Simulation summary

the transition state for diffusion of B into the TiN(100) surface, 1.4 B atoms/nm², between its most stable site on the surface and that up to 2.15 Å deep | rev-vdW-DF2 (remark: magnetic, but relaxed without spin; the highest saddle may be that of a move along the surface; the saddle leads to a state with a displaced host atom) | height of B above the clean surface's top atoms 0.68 Å | distance from B to the nearest N 1.48 Å | distance from B to the nearest Ti 2.08 Å | Bader charge of B 1.05 e